DFT results

When a surface Mo atom (bonded to O and 10 Mo, and to O of the adsorbate; 1.1 Å below the adsorbate-free surface's top heavy atom; one of 2 alike) beside reacted SiMe3(OMe) (split into C3H9Si (on O) and CH3O (on Mo)) on Mo(110), with half a layer of O in threefold hollows (2×1) (coverage 0.89 per nm²) is calculated with r2SCAN on r2SCAN+rVV10 geometries (remark: other products may be lower), the Bader effective charge of molybdenum in the ground state is 0.56 e and the Q_Bader of Mo (final state, incl. core-hole charge) is 0.11 e.